{"formula": "(001)-oriented TiZrSi4 surface", "sg": "C2/m", "case": "7.2 Å film", "xc": "DFT (r2SCAN)", "work function [eV]": 4.29}